Calculated properties

According to DFT (PBEsol), tetragonal ordered Cd0.2Hg0.8S in I-4, #82 has an elastic constant C44 of 24.54 GPa, a VRH Poisson's ratio of 0.379, a polycrystalline longitudinal sound velocity of 3.399 km/s, a polycrystalline shear wave velocity of 1.502 km/s and a θ_D^el of 172.1 K.
At the DFT (r2SCAN) level, orthorhombic CHf2N3Ti2 in Cmmm, #65 shows a volume of 10.9 Å3/atom.